DFT results

When Mg2SiS4 (P-3m1, #164) is calculated with LDA, the energy of formation is -1.24 eV/atom.
We ran vdW-DF3-opt1 on Sc4CuZnGa2 intermetallic (R-3m, #166) (remark: doubtful: it includes the strain energy of another functional's geometry) and found that its energy of formation is -0.53 eV/atom.
We ran rev-vdW-DF2 on ZrMo2C2 (Immm) (remark: doubtful: it includes the strain energy of another functional's geometry) and found that its energy of formation is -0.42 eV/atom.
We ran optPBE-vdW on Mg4Pd3Cu intermetallic (R-3m, #166) and found that its energy of formation is -0.59 eV/atom.
When GeSi3 (Pmmn, #59) is calculated with HSE06 (remark: doubtful: it includes the strain energy of another functional's geometry), the energy of formation is 0.01 eV/atom.
We ran SevenNet-l3i5+D3(BJ) (machine-learned potential) on Mg5B3O9F (Cm, #8) and found that its energy of formation is -2.77 eV/atom.
When cesium niobium chloride (CsNbCl3) (P6_3/mmc, #194) is calculated with LDA (remark: doubtful: it includes the strain energy of another functional's geometry), the energy of formation is -1.60 eV/atom.
When Hf5C4P (Immm, #71) is calculated with PBEsol, the energy of formation is -0.98 eV/atom.
We ran HSE06 on Sc4AuCu2Zn intermetallic (R-3m, #166) and found that its energy of formation is -0.47 eV/atom.
When B2PSb (P3m1, #156) is calculated with PET-MAD-S 1.6 (machine-learned potential), the energy of formation is 0.08 eV/atom.
When hafnium zirconium titanium germanide (HfZrTi6Ge4) (Amm2, #38) is calculated with PBEsol, the energy of formation is -0.70 eV/atom.
When VMnPd6 intermetallic (P4/mmm, #123) is calculated with HSE06 (remark: doubtful), the energy of formation is -0.51 eV/atom.